Calculated properties

At the PBEsol level, Ta3In [P4/mmm] shows a lowest zone-centre optic mode frequency (negative when imaginary) of 110.4 cm^-1.